Computed values

formula; space group; expt.; functional; result
Mn3CrTe4; I-42m, No. 121; -; r2SCAN+rVV10; "calculated density 5.40 g/cm3; decomposition energy (negative if stable) 83 meV/atom; energy of cohesion 3.46 eV per atom; electronic DOS g(EF) 0.57 per eV per atom"
LiCoF4; I4_1md, No. 109; -; r²SCAN; "calculated density 3.74 g/cm3; decomposition energy (negative if stable) 22 meV/atom; energy of cohesion 4.14 eV per atom"
Ta2MoRh; Fm-3m, No. 225; -; GGA-PBE; "calculated density 14.15 g/cm3; energy of cohesion 7.38 eV per atom; electronic DOS g(EF) 0.90 per eV per atom"
Yb2Be2NiSi2O10; P21/c; -; r2SCAN+U; "calculated density 6.23 g/cm3; decomposition energy (negative if stable) -11 meV/atom"
Ta2Ni2Os; P4/mmm; -; GGA-PBE; "calculated density 15.43 g/cm3; decomposition energy (negative if stable) 26 meV/atom; energy of cohesion 7.15 eV per atom; electronic DOS g(EF) 0.61 per eV per atom"
La2NiTiO6; P2_1/c, No. 14; -; GGA-PBE; "calculated density 6.45 g/cm3; decomposition energy (negative if stable) 53 meV/atom; energy of cohesion 6.56 eV per atom"
Ba2AuP2; C2/m, No. 12; -; GGA-PBE; "calculated density 5.86 g/cm3; decomposition energy (negative if stable) 58 meV/atom; energy of cohesion 3.67 eV per atom; electronic DOS g(EF) 0.13 per eV per atom"
KIn2Br3; Cmcm, No. 63; -; r2SCAN+rVV10; "calculated density 4.31 g/cm3; decomposition energy (negative if stable) 34 meV/atom; energy of cohesion 2.90 eV per atom"
LiAuF4; C2/c; -; r²SCAN; "calculated density 6.04 g/cm3; decomposition energy (negative if stable) -92 meV/atom; energy of cohesion 3.34 eV per atom"
MgRuF6; R-3, No. 148; -; r²SCAN; "calculated density 3.97 g/cm3; decomposition energy (negative if stable) -39 meV/atom; energy of cohesion 4.34 eV per atom"
TeOF2; P2_1, No. 4; -; r2SCAN+rVV10; "calculated density 5.16 g/cm3; decomposition energy (negative if stable) -6 meV/atom; energy of cohesion 3.65 eV per atom"
BaSrPt2As2; P-3m1, No. 164; -; r²SCAN; "calculated density 8.52 g/cm3; energy of cohesion 4.63 eV per atom; electronic DOS g(EF) 0.71 per eV per atom"
rocksalt EuS; Fm-3m, No. 225; density = 5.75 g/cm³ (cubic); r2SCAN+D3; "calculated density 6.15 g/cm3; decomposition energy (negative if stable) -534 meV/atom; electronic DOS g(EF) 0.36 per eV per atom"
Na4Si2As2O3; R32, No. 155; -; r²SCAN; "calculated density 2.85 g/cm3; decomposition energy (negative if stable) 31 meV/atom; energy of cohesion 4.12 eV per atom"
AgO; C2/m, No. 12; AgO (P21/c): density = 7.4 g/cm³ (pycnometer); GGA-PBE; "calculated density 7.13 g/cm3; decomposition energy (negative if stable) 50 meV/atom; energy of cohesion 2.87 eV per atom; electronic DOS g(EF) 0.26 per eV per atom"
Nd2O2Se; P-3m1, No. 164; -; r²SCAN; "calculated density 6.78 g/cm3; decomposition energy (negative if stable) -119 meV/atom"